crystal, symmetry, system, theory, remark, result
Sr2Ag3In6, P-62m, -, PET-MAD-S 1.6 (machine-learned potential), -, K0 50 GPa
orthorhombic As2 La4 P1 Sb1, No. 65, -, DFT-r2SCAN, -, average distance from Sb to its 6 nearest neighbors 3.210 Å
trigonal As2 La1 Mg1 Ni2, No. 164, -, DFT-PBEsol, -, lowest zone-centre optic mode frequency (negative when imaginary) 102.0 1/cm
orthorhombic Au2 Ba2 Sn1(100), No. 71, slab thickness = 7.1 Å, r2SCAN+D3(BJ), -, γ_surf 0.75 J m⁻²
monoclinic C2 S1 Se3 Ta4, No. 6, -, OFR2, doubtful: it includes the strain energy of another functional's geometry, E_f -0.93 eV per atom
tetragonal Ga2 Ir4 Mg1 Sc1, No. 123, "Ir_{Ga} (q = 0) defect (site 1 of 2), pure-element reservoirs, 32-atom supercell", r2SCAN+SOC, -, defect formation energy 2.93 eV
trigonal Ge1 La3 S2, No. 164, "Si_{Ge} defect, 1 out of 4", DFT-HSE06, -, ΔE_sub 0.41 eV
monoclinic Co1 Sc2 Si2, No. 12, -, HSEsol, -, density of states N(E) averaged over approximately EF ± 0.4 eV 0.465 states/eV per atom